Simulation summary

DFT (r2SCAN) gives Au3TaZn2 (P4/mmm, No. 123) a volume of 16 A^3/atom.
SCAN+rVV10 predicts that As2MoTa (Imm2, No. 44) (-1% equibiaxial strain in (100)) has a volume of 16 A^3/atom.
hybrid DFT (HSE06) predicts that Nb2Mn3Si (R-3m) (remark: doubtful) has a ΔEf of 0.0 eV/atom.
PBEsol on HSE06 bands+SOC predicts that AsOYZn (R-3m, No. 166) has an isotropic average of the electron mobility at room temperature of 158.6 cm2/V·s, an electron mobility perpendicular to the c axis at room temperature of 132.5 cm2/V·s, an electron mobility along the c axis at room temperature of 210.6 cm2/V·s, a hole mobility μh at room temperature (averaged over directions) of 131.7 cm2/V·s, a basal-plane μp at room temperature of 183.8 cm2/V·s and a c-axis μp at room temperature of 27.53 cm2/V·s.
DFT (r2SCAN) gives AuSb (I4/mmm, No. 139) an electronic DOS in a window of about ±0.2 eV centered on the Fermi energy of 0.448 states/eV per atom, an average Fermi velocity of 10.32 10⁵ m/s, a polarization-averaged intraband plasma energy of 7.981 eV, a bare in-plane plasma frequency ωp,ab of 9.038 eV, a Drude plasma energy ħω_p along the c axis of 5.267 eV and a direction-averaged ρλ of 10.06 10⁻¹⁶ Ω m².
r2SCAN+D3(BJ) gives S (Cmme, No. 67) a lowest q = 0 optical phonon frequency ν_opt (minus sign if imaginary) of 65.56 cm⁻¹.
PET-MAD-S 1.6 (machine-learned potential) predicts that Zr2RuHg (P4/mmm) has a volume of 20 A^3/atom.
PET-MAD-S 1.6 (machine-learned potential) gives MgTiAu2 (P63/mmc) a volume of 18 A^3/atom.
SCAN predicts that Al3Ni5 (Cmmm, No. 65) (remark: doubtful: it includes the strain energy of another functional's geometry) has a ΔEf of -0.7 eV/atom.
DFT (r2SCAN) gives chalcopyrite As2CdSn (-1.5% equibiaxial strain in (100)) a lowest q = 0 optical phonon frequency ν_opt (minus sign if imaginary) of 42.12 cm⁻¹.
BLYP gives Cu2NiSi (I4/mmm, No. 139) a volume of 12 A^3/atom.
DFT (r2SCAN) predicts that AlBaNbO6Sr (F-43m, No. 216) (remark: doubtful) has an electron band mass of 1.00 m_0.
hybrid DFT (HSE06) predicts that AlCNb2 (R-3m, No. 166) (+1.5% equibiaxial strain in (0001)) has a lowest q = 0 optical phonon frequency ν_opt (minus sign if imaginary) of 170.4 cm⁻¹.
DFT (PBEsol) gives CMgSbSc2 (P4/mmm, No. 123) an electron-phonon resistivity at 300 K of 33 μΩ-cm.
PET-MAD-S 1.6 (machine-learned potential) gives Fr2AsP2 (Fmmm) a ΔEf of -0.5 eV/atom.
DFT (PBEsol) predicts that AgO2Sb (C2/c, No. 15) has a volume of 17 A^3/atom.
DFT-LDA predicts that Sc2CoAg (P4/mmm) (at 3 GPa) has an electronic DOS in a window of about ±0.2 eV centered on the Fermi energy of 0.780 states/eV per atom, an average Fermi velocity of 3.774 10⁵ m/s, a spin polarization ratio near the Fermi energy of -1.03 % and a largest on-site spin moment of 0.300 μB.
DFT (PBEsol) gives WNi3 (P63/mmc) a lowest q = 0 optical phonon frequency ν_opt (minus sign if imaginary) of 99.84 cm⁻¹, an ab-plane electron-phonon resistivity at room temperature of 28.18 μΩ-cm, a phonon contribution to the c-axis resistivity at room temperature of 73.27 μΩ-cm, an EPC constant λ of 0.378 and a mean free path le of conduction electrons at room temperature of 4.541 nm.
DFT (PBEsol) gives Al2SiTe (I-42d, No. 122) a volume of 26 A^3/atom.
DFT (r2SCAN) gives CdHg5S4Te2 (P3m1) (+3% uniaxial strain along [11-20]) (remark: without LO-TO splitting) an ω_max(Γ) of 272 cm⁻¹.
DFT (r2SCAN) predicts that Ti3MoN4 (P-6m2) has an electron-phonon resistivity at 300 K of 49 μΩ-cm.
DFT (PBEsol) gives ClCs4I4Tl (I4, No. 79) (remark: without LO-TO splitting) an ω_max(Γ) of 110 cm⁻¹.
DFT (r2SCAN) gives HfSiO4 (I41/amd) (-3% uniaxial strain along [110], other dimensions held) an avg. NN distance rNN of 1.690 Å, a shortest bond length from O to its first coordination sphere of 1.612 Å and a maximum first-shell O–neighbour separation r_max of 1.612 Å.
PBEsol+SOC gives B2 MnPd (Pm-3m) (+1.8% shear strain between [110] and [001]) (remark: not the ground state) a net magnetic moment μ of 2.2 μB per atom.
r2SCANh predicts that Ga5P3As2 (R3m) (on the lattice of In5P3As2) has a calculated smallest valence-to-conduction band gap at the same k-point of 0.235 eV. When GaP0.6As0.4 (alloy, F-43m) is measured, the smallest direct gap is 2.16 eV (polycrystal, 1e+17 carriers per cm³, 300 K, electroreflectance).
DFT (PBEsol) gives InAl3Sb4 (Pmm2) (+1.6% uniaxial strain along [100]) a calculated smallest valence-to-conduction band gap at the same k-point of 0.884 eV.
DFT (r2SCAN) predicts that Sc5Te (P4/mmm, No. 123) has an electronic DOS in a window of about ±0.2 eV centered on the Fermi energy of 1.217 states/eV per atom, a polarization-averaged intraband plasma energy of 2.376 eV, a bare in-plane plasma frequency ωp,ab of 2.437 eV, a Drude plasma energy ħω_p along the c axis of 2.249 eV, a direction-averaged ρλ of 18.44 10⁻¹⁶ Ω m² and a resistivity–mean free path product in the basal plane of 16.37 10⁻¹⁶ Ω m².
HSEsol gives BiHgP (P3m1, No. 156) a calculated VBM–CBM gap of 0.0 eV.
DFT (PBEsol) gives GaInSTe2 (Cc, No. 9) (-1% equibiaxial strain in (001)) (remark: doubtful) a static dielectric constant κ of 14.
hybrid DFT (HSE06) predicts that GaNbZr (I4/mmm, No. 139) has a calculated VBM–CBM gap of 0.0 eV.
hybrid DFT (HSE06) gives As2Be2GeP2Sn (C2, No. 5) a calculated VBM–CBM gap of 1.3 eV.
DFT (PBEsol) predicts that AsF5Na2 (I4mm, No. 107) has an electron band mass of 1.09 m_0.